1. tetragonal ZnPd₃Fe₂ (space group P4/mmm, No. 123): r2SCAN+rVV10 volume 13.6 Å³/atom
2. chalcopyrite InAgS₂ (space group I4̄2d, No. 122), +2% uniaxial deformation along [100]: r2SCAN lowest optical phonon at the zone centre (negative if imaginary) 30.62 cm⁻¹
3. rhombohedral ordered Mg₀.₂Hg₀.₂Zn₀.₆S (space group R3m, No. 160): HSE06 lattice constant a 3.932 Å, lattice constant c 48.50 Å, density 4.459 g/cm³, mean distance to the nearest neighbour 2.379 Å
4. tetragonal PdTi₅ (space group P4/mmm, No. 123): HSE06 density of states within about 0.2 eV of the Fermi level 0.699 states/eV per atom
5. hawleyite (CdS), +2% uniaxial deformation along [001]: r2SCAN+D3(BJ) calculated smallest direct gap 1.513 eV; vs lab value: unstrained CdS (sphalerite, F-43m): band gap 2.4 eV
6. RbKLi2Se2 (space group P4mm): GAM (remark: doubtful) hole mass (harmonic mean over directions) 1.078 m_e
7. orthorhombic In₃PtLa₄ (space group Pmm2, No. 25): r2SCAN+rVV10 formation energy -0.72 eV/atom
8. YTlSSe (space group P-6m2): B1WC calculated band gap 2.02 eV
9. orthorhombic Ir₂Hf₂Ca (space group Fmmm, No. 69): LDA density of states within about 0.4 eV of the Fermi level 0.608 states/eV per atom
10. trigonal MgO (space group P3m1, No. 156): DD-r2SCANH calculated smallest direct gap 7.255 eV; vs lab value: MgO (magnesia, Fm-3m): band gap 7.8 eV
11. O3-CoNaO₂ (space group R3̄m, No. 166), -1% equibiaxial strain in (0001): PBEsol (remark: doubtful) calculated band gap 0.98 eV
12. tetragonal InRhIrTi (space group I4̄m2, No. 119), +1% equibiaxial strain in (001): SCAN density of states within about 0.2 eV of the Fermi level 0.283 states/eV per atom, mean Fermi velocity 6.325 10⁵ m/s
13. monoclinic Al₂In₄NSbAs₄ (space group Pm, No. 6), +0.5% uniaxial deformation along [100]: HSE06 volume 25.0 Å³/atom
14. orthorhombic GaS (space group Pnnm, No. 58), +2% uniaxial deformation along [100]: HSE06 calculated smallest direct gap 2.849 eV; vs lab value: unstrained GaS (phase not stated): smallest direct gap 3.05 eV (single crystal, 77 K)
15. cubic Mn₇Pd (space group Fm3̄m, No. 225): HISS net magnetic moment 3.94 μB/atom
16. NaHgSb (space group P4/nmm): r2SCAN formation energy -0.27 eV/atom